DFT results

Crystal  System  Functional  Remark  Point-charge polarization with formal ionic charges [μC/cm²]
perovskite cell of 4 SrTiO3 units with 1 of its titanium atoms replaced by zirconium  (001) film at -2% biaxial strain, space group P4, pseudocubic axes a ≤ b  r2SCAN+rVV10  not checked against measurements; for one orientation of the dopants; the cell is polar, so this may be a frozen ferroelectric's response; omits the quantum motion that keeps real SrTiO3 non-polar; includes local shifts around the defects  11.9
rutile TiO2 with 2 Ti replaced by Bi and 1 oxygen vacancy in a supercell of 12 formula units  lowest arrangement found, stress-free, space group P1, the ideal rutile cell's axes a ≤ b  LDA  not checked against measurements; the rutile cell is partly reconstructed; the rutile cell can't hold a distortion that may lower it; functionals disagree on whether it's polar; the cell is polar, so this may be a frozen ferroelectric's response; undoped rutile TiO2 comes out much too soft; includes local shifts around the defects  19.5
rutile TiO2 with 1 Ti replaced by Mg and 1 oxygen vacancy in a supercell of 8 formula units  lowest arrangement found, stress-free, space group Cm, the ideal rutile cell's axes a ≤ b  PBEsol  not checked against measurements; the cell is polar, so this may be a frozen ferroelectric's response; undoped rutile TiO2 comes out much too soft; includes local shifts around the defects  16.1
perovskite SrTiO3/CaZrO3 (111) superlattice  2 and 2 cation planes in turn, stress-free, space group R3, pseudocubic axes a ≤ b ≤ c  LDA  not checked against measurements; the cell is polar, so this may be a frozen ferroelectric's response; omits the quantum motion that keeps real SrTiO3 non-polar  32.9
perovskite SrTiO3/BaTiO3 (111) superlattice  1 and 1 cation planes in turn, stress-free, space group R3m, pseudocubic axes a ≤ b ≤ c  LDA  not checked against measurements; the cell is polar, so this may be a frozen ferroelectric's response; omits the quantum motion that keeps real SrTiO3 non-polar  12.9
perovskite cell of 8 SrTiO3 units with 4 of its strontium atoms replaced by calcium  one quasi-random cell, (110) film clamped to the lattice of SrRuO3, space group P1, pseudocubic axes a ≤ b  PBEsol  not checked against measurements; the perovskite cell's tilts and polarity may come from its cation order; functionals give different space groups; for one orientation of the dopants; the cell is polar, so this may be a frozen ferroelectric's response; omits the quantum motion that keeps real SrTiO3 non-polar; includes local shifts around the defects  29.9
rutile-phase TiO2  (111) film clamped to the lattice of IrO2, space group C2/m, the ideal rutile cell's axes a ≤ b  r2SCAN+rVV10  not checked against measurements; functionals disagree on whether it's polar; its symmetry isn't settled; undoped rutile TiO2 comes out much too soft  0.0
perovskite SrTiO3  (001) film clamped to the lattice of SrMoO3, space group Ima2, pseudocubic axes a ≤ b  LDA  not checked against measurements; the cell is polar, so this may be a frozen ferroelectric's response; omits the quantum motion that keeps real SrTiO3 non-polar  20.4
gallium- and phosphorus-doped TiO2 anatase (1 Ga and 1 P in place of titanium in 16 formula units)  lowest arrangement found, stress-free, space group P1, the ideal anatase cell's axes a ≤ b  r2SCAN+rVV10  not checked against measurements; the cell is polar, so this may be a frozen ferroelectric's response; includes local shifts around the defects  10.1
anatase TiO2 with 1 Ca for Ti and 2 Ta for Ti in 16 formula units  lowest arrangement found, stress-free, space group P1, the ideal anatase cell's axes a ≤ b  PBEsol  not checked against measurements; the cell is polar, so this may be a frozen ferroelectric's response; includes local shifts around the defects  2.7
rutile-phase TiO2  (110) film strained 50% of the way to the lattice of RuO2, space group Cmm2, the ideal rutile cell's axes a ≤ b  PBEsol  not checked against measurements; functionals disagree on how polar it is; the cell is polar, so this may be a frozen ferroelectric's response; undoped rutile TiO2 comes out much too soft  21.7
perovskite cell of 4 SrTiO3 units with 1 of its strontium atoms replaced by barium  (001) film clamped to the lattice of SrRuO3, space group Pm, pseudocubic axes a ≤ b  PBEsol  not checked against measurements; for one orientation of the dopants; the cell is polar, so this may be a frozen ferroelectric's response; omits the quantum motion that keeps real SrTiO3 non-polar; includes local shifts around the defects  15.8